Computed values

compound  space group  method  result
Cu₃YO₆  P31m, no. 157  r2SCAN meta-GGA  crystallographic density Dx 5.87 g/cm^3; cohesive energy 4.75 eV atom⁻¹
Ti₃LaBa₂H₃O₆  P3̄m1, no. 164  r2SCAN meta-GGA  crystallographic density Dx 5.72 g/cm^3; decomposition energy ΔEd (compound minus competing phases) 90 meV/atom; cohesive energy 5.51 eV atom⁻¹; density of states at the Fermi energy 0.33 per eV per atom
NiLa₄Sb₅  P4̄m2, no. 115  r2SCAN+rVV10  crystallographic density Dx 6.67 g/cm^3; decomposition energy ΔEd (compound minus competing phases) 84 meV/atom; cohesive energy 4.77 eV atom⁻¹; density of states at the Fermi energy 0.44 per eV per atom
NiBi₆Sr₅O₁₂Cl₆  Amm2, no. 38  r2SCAN+rVV10  crystallographic density Dx 6.23 g/cm^3; decomposition energy ΔEd (compound minus competing phases) 29 meV/atom; cohesive energy 4.52 eV atom⁻¹
MnFe3In3GaO12  P63/mmc  r2SCAN+U  crystallographic density Dx 6.02 g/cm^3; decomposition energy ΔEd (compound minus competing phases) 38 meV/atom
Nb₂RuO₇  P2₁2₁2, no. 18  r2SCAN+rVV10  crystallographic density Dx 5.81 g/cm^3; decomposition energy ΔEd (compound minus competing phases) 34 meV/atom; cohesive energy 6.41 eV atom⁻¹; density of states at the Fermi energy 0.15 per eV per atom
ZrGa₂AgO₆  Pc, no. 7  r2SCAN meta-GGA  crystallographic density Dx 6.29 g/cm^3; decomposition energy ΔEd (compound minus competing phases) 76 meV/atom; cohesive energy 5.27 eV atom⁻¹; density of states at the Fermi energy 0.11 per eV per atom
TiO(SO3)  P21/c  r2SCAN+U+rVV10  crystallographic density Dx 3.14 g/cm^3; decomposition energy ΔEd (compound minus competing phases) 104 meV/atom
MgCa₂O₃  Imm2, no. 44  r2SCAN meta-GGA  crystallographic density Dx 3.34 g/cm^3; decomposition energy ΔEd (compound minus competing phases) 65 meV/atom; cohesive energy 5.47 eV atom⁻¹
L12 Ni₃Ge  -  r2SCAN meta-GGA  crystallographic density Dx 9.37 g/cm^3; decomposition energy ΔEd (compound minus competing phases) -37 meV/atom; cohesive energy 4.70 eV atom⁻¹; density of states at the Fermi energy 0.53 per eV per atom
OsIr₂O₆  P4₂/mnm, no. 136  DFT (PBEsol)  crystallographic density Dx 11.76 g/cm^3; decomposition energy ΔEd (compound minus competing phases) -9 meV/atom; density of states at the Fermi energy 0.33 per eV per atom
TiInF₄  Cmc2₁, no. 36  r2SCAN+U  crystallographic density Dx 4.16 g/cm^3; decomposition energy ΔEd (compound minus competing phases) 35 meV/atom